Calculated properties

1. PtPdIn (space group C2/m): r²SCAN minimum distance from Pd to its nearest neighbors 2.743 angstrom, longest Pd bond length in the first coordination shell 3.027 angstrom